Calculations on one Ga atom on a substrate-free 1H-WSe2 single layer with an isolated Se vacancy in the upper atomic plane of Se with rev-vdW-DF2 on r²SCAN+rVV10 geometries (remark: the same calculation in r2SCAN+rVV10 missed its lab check) yield an energy relative to an adatom on the pristine sheet (at its deepest site) of -0.91 eV.

Calculations on the etch step (*Ge)2(*GeF)GeF → the surface without it + GeF2(g) (GeF2 leaving, with its neighbour's F; once the site has reacted with 1 F2) on clean p(2×2)-reconstructed Ge(100) surface with buckled dimers (1.28 nm² cell) with rev-vdW-DF2//r²SCAN+rVV10 (remark: r2SCAN+rVV10 missed its lab check on barriers; a lower path may exist; a structure isn't fully relaxed; for the first to leave a perfect terrace; it's only for a move to another site; its electronic state is in doubt; the saddle may be that of another motion) yield an activation barrier of 1.57 eV.

With DFT-HSE06, we obtain for a Sb-on-Hf substitution in ordered Hf0.5Zr0.5O2 [Pc] (net spin 1 μB at charge 0 and 0 μB at charge -1) (remark: one charge is never the lowest (negative U); such energies were too low in their lab check) a vertical emission energy if radiative (electron capture at charge 0) of 1.53 eV and a vertical photoionization energy (electron release from charge -1) of 3.85 eV.

With r²SCAN+rVV10, we obtain for a Ge DB backed by three Ge atoms near the Ge(001)/GeO2 interface (1.5 Å into the Ge from interface 2, total charge 0, reaction: Ge• + H2O → Ge-OH + H) (remark: one path at one site in one model; the end is hardly a minimum; not checked against measurements) an energy of the final state relative to the neutral dangling bond alone and H2O in the gas of 1.21 eV.

With r²SCAN+rVV10//rev-vdW-DF2, we obtain for the transfer of 2 CdBr2 units from the solid to the gas phase as Cd2Br4 (layered structure, space group R-3m, 1 formula unit per primitive cell) (remark: the same calculation in rev-vdW-DF2 missed its lab check on differences between like compounds; the volume may be wrong, to judge by measurements) a static sublimation energy (no vibrations) of 263.9 kJ/mol and a sublimation enthalpy at 298 K of 259.1 kJ/mol.

With LAK on r²SCAN geometries, we obtain for a Ga atom (bonded to 5 O; to 4 O without the defect; 3.87 Å from the defect) at an O vacancy (charge 0; the missing O was bonded to 3 Ga; nearest metals Ga at 1.9 Å, Ga at 2.2 Å, Ga at 2.4 Å, Ga at 2.6 Å and Ga at 3.9 Å) in amorphous In-Ga oxide (In:Ga = 1:5) (remark: such values missed their lab check; a learned potential made the glass) a quadrupole coupling C_Q of ⁷¹Ga of 14.4 MHz.

With r²SCAN ΔSCF, we obtain for a Mg-on-In substitution adjacent to a Hf-on-In substitution in c-In2O3 (charge 0, on the In site with 6 O at 2.13 to 2.23 Å and the In site with 6 O at 2.18 Å, atom: Mg with 6 O at 2.11 to 2.25 Å, part of the defect) (remark: such values missed their lab check, which had only other elements; the frozen core may make Mg's shifts 10 to 20% too large) a core-level Mg 2p binding-energy shift (relative to Mg on In's site at charge -1) of 0.53 eV, an initial-state part of the Mg 2p shift (relative to Mg on In's site at charge -1) of 0.51 eV and a final-state (screening) part of the Mg 2p shift (relative to Mg on In's site at charge -1) of 0.02 eV.

Calculations on an N vacancy near the interface of Si3N4 on GaN(1-100) (2.5 Å into the amorphous Si3N4 from interface 2, at a site bonded to 3 Si) with DFT-HSE06 (remark: one site in one model) yield a net spin moment (charge state 0) of 1 μB, a shortest distance across the vacancy, Si-Si (charge state 0) of 2.37 Å and a largest Hirshfeld spin of one atom, on Si (charge state 0) of 0.34 μB.

Calculations on the protolytic elimination of HBr from W(CH3O)Br4 + CH3OH to form W(CH3O)2Br3 in the gas phase with transition-state theory with Eckart tunneling on r²SCAN-D4//ωB97X-D3(BJ) (remark: the same calculation in ωB97M-V missed its lab check on rates; overstated, as the saddle lies below the reactants; strong spin-orbit coupling is left out) yield a log10 of the rate constant in cm³ molecule⁻¹ s⁻¹ (100 °C, high-pressure limit) of -11.5, a log10 of the rate constant in cm³ molecule⁻¹ s⁻¹ (200 °C, high-pressure limit) of -12.3, a log10 of the rate constant in cm³ molecule⁻¹ s⁻¹ (300 °C, high-pressure limit) of -12.7 and a log10 of the rate constant in cm³ molecule⁻¹ s⁻¹ (400 °C, high-pressure limit) of -13.0.

With binary-encounter-Bethe (BEB) theory on G0W0 levels//ωB97X-D3(BJ), we obtain for gaseous AlCl2(NH2) (name: amidodichloroaluminium) (remark: not checked against measurements) an electron energy at the peak of the ionization cross section of 69 eV.

Calculations on [Cd(C2H3O2)(OH)(H2O)3](aq) (distorted trigonal bipyramidal, singlet, ligand bound by 1 carboxyl O; ligand, in any protonation state: acetate) with ωB97M-V/SMD//B3LYP-D4 with no outer waters yield a Wiberg bond order from Cd to the ligand's carboxyl O of 0.16, a Wiberg bond order from Cd to hydroxide of 0.27, a lowest Wiberg bond order from Cd to water of 0.07 and a highest Wiberg bond order from Cd to water of 0.09.

Calculations on an O atom (bonded to 2 Ga and 1 Zn; 3.23 Å from the defect) at an O vacancy (charge +2; the missing O was bonded to 2 Ga and 1 Zn; nearest metals Ga at 2.5 Å, Zn at 2.7 Å, Ga at 2.7 Å, Ga at 2.9 Å and Ga at 3.1 Å) in amorphous In-Ga-Zn oxide (In:Ga:Zn = 1:2:1) with HSE06 on r²SCAN geometries (remark: such values missed their lab check; a learned potential made the glass) yield a quadrupole coupling C_Q of ¹⁷O of 5.62 MHz.

Calculations on the reaction Zr(CH3COO)4* → Zr(CH3COO)4(g) at the added Zr atom (originally bonded to 6 F) on β-ZrF4(100) decorated with a single ZrF4 unit (1.54 nm² cell) with RPBE//r²SCAN+rVV10 (remark: not checked against measurements; a state may be metastable) yield a desorption energy of the etch product of -0.18 eV.

With transition-state theory on rev-vdW-DF2 with r²SCAN+rVV10's prefactor, we obtain for a single Ni adatom on bare InP(110) (remark: the same calculation in r2SCAN+rVV10 missed its lab check on barriers; the adatom is metastable, as it's lower once it enters or rearranges the surface; it lies within the top layers, so is no ordinary adatom) a rate per path of hopping in the easiest direction (25 °C) of 120000 s⁻¹, a rate per path of hopping in the easiest direction (100 °C) of 4e+06 s⁻¹, a rate per path of hopping in the easiest direction (250 °C) of 2.1e+08 s⁻¹ and a rate per path of hopping in the easiest direction (400 °C) of 1.9e+09 s⁻¹.

Calculations on Co substituting for Hf in free-standing monolayer 1T-HfSe2 with dielectric-dependent range-separated hybrid r²SCAN yield a highest stable charge of 0.00 e and a lowest stable charge of -2 e.

With DFT-r2SCAN, we obtain for a Lu-on-Hf substitution adjacent to an In-on-Hf substitution in monoclinic HfO2 (net spin 0 μB at charge 0 and 1 μB at charge -1) (remark: one charge is never the lowest (negative U); one vibration describes it poorly; from an extrapolated curve; such barriers missed their lab check, and real ones can be far lower) a Marcus capture barrier (electron capture at charge 0) of 0.03 eV.

Calculations on the band of the rock of NH2 bonded to Mo and N (mixed with the twist of NH2 bonded to Mo and N; bend of NH bonded to two Mo and N; one mode per cell) at the reacting site after the step N2H4 → NHNH2* + H* (N2H4 dissociates at a bond to H) on adsorbate-free Mo(110) (1.1 nm² cell) with DFT-PBEsol (remark: such values missed their lab check in r2SCAN+rVV10; the product may have lower forms) yield a harmonic wavenumber of 550 cm-1.

Calculations on SiHCl3 on a fluorinated rutile TiO2(110) slab with 5.2 terminal and 5.2 bridging F per square nanometre (coverage 0.87 per nm², intact) with RPBE-D3//r²SCAN+rVV10 (remark: not checked against measurements; depends on the slab's thickness; the surface is metastable, as it has a lower form; at best metastable, as a reacted form is lower in r2SCAN+rVV10) yield an adsorption energy (negative if bound) of -0.34 eV.

With harmonic transition-state theory on rev-vdW-DF2, we obtain for H abstraction from the hfac ligand, Ir(hfac)(CO)2* → Ir(CF3C(O)CC(CF3)O)(CO)2* + H*, on Zn-covered Ir(111) (15.5 nm⁻²) (1.61 nm² cell, hfac: hexafluoroacetylacetonate) (remark: this method missed its lab check on clean surfaces' barriers; may be too fast, as any rise to the separated fragments isn't counted) a log10 of the forward rate constant in s⁻¹ (200 °C) of -7.9, a log10 of the forward rate constant in s⁻¹ (300 °C) of -4.0, a log10 of the forward rate constant in s⁻¹ (400 °C) of -1.3 and a log10 of the reaction probability per collision from the gas (300 °C) of -12.9.

Calculations on IrAl3 [P63/mmc] (Na3As-type structure, in tension along [10-10], other stresses relaxed) with DFT-r2SCAN yield a true tensile stress (at 1% tensile strain) of 1.29 GPa, a true tensile stress (at 2.5% tensile strain) of 3.46 GPa, a true tensile stress (at 5% tensile strain) of 5.89 GPa, a true tensile stress (at 7.5% tensile strain) of 8.00 GPa, a true tensile stress (at 10% tensile strain) of 10.4 GPa and a true tensile stress (at 12.5% tensile strain) of 12.4 GPa.

With LAK ΔSCF on r²SCAN geometries, we obtain for a Ga atom (with a share of the trapped electrons; neighbours O at 1.91, 1.91 and 2.01 Å; nearest metal In at 2.86 Å; 1.44 Å from the defect) at an O vacancy with one H 2.9 Å away (charge -1; as H on metal; the missing O was bonded to 2 In, 1 Ga and 1 Zn; the metals nearest to the vacant site are Ga at 1.4 Å, In at 2.0 Å, In at 2.2 Å, Zn at 2.4 Å and Ga at 3.2 Å) in In-Ga-Zn oxide (amorphous, 3:1:1 metal atomic ratio) (remark: not checked against measurements; a learned potential made the glass; the structure isn't a minimum in HSE06; it may ionize in a larger cell; metals trap two of the electrons, and in HSE06 such forms are almost never as stable as charge +1; without the cell's charged background, about 0.2 eV higher per unit of positive charge) a core-level Ga 2p binding-energy shift (relative to its element's mean in the defect-free film) of -0.54 eV.

With r²SCAN+rVV10, we obtain for zinc and hafnium co-doped zinc blende Al0.67Sc0.33N, 4.17 at.% Zn and 4.17 at.% Hf on the cation sublattice (stress-free, one quasi-random Al28Sc16Hf2Zn2N48 cell) (remark: not checked against measurements) an energy relative to the wurtzite phase of 115.3 meV per formula unit.

With r²SCAN on HSE06 geometries, we obtain for a N interstitial adjacent to a Fe-on-Ga substitution in GaN (charge -1, spin 3/2, about Cs symmetry, nucleus: Ga with 4 N at 1.92 to 1.96 Å, 3.06 Å from the atom with the most spin, mean of 2 alike) (remark: the isotropic part lacks core polarization; in a test radical the isotropic part was over 25% off the all-electron value) an isotropic ⁶⁹Ga hyperfine coupling a of 8.90 MHz and an axial ⁶⁹Ga hyperfine coupling b (A∥ = a + 2b) of 0.87 MHz.

With r²SCAN with a full core hole, we obtain for an O atom (neighbours Ga at 1.83 Å (which has 4 O), Zn at 1.93 Å (4 O), Zn at 2.02 Å (4 O), Zn at 2.19 Å (5 O)) in In-Ga-Zn oxide (amorphous, 2:3:1 metal atomic ratio) (defect-free, quenched sample 2, 1 eV broadening, energy scale calibrated to ZnO's measured peak) (remark: not checked against measurements; a learned potential made the glass) a peak cross-section of the O K-edge absorption (1st of 2 peaks) of 1.48 Mb and a peak cross-section of the O K-edge absorption (2nd of 2 peaks) of 0.38 Mb.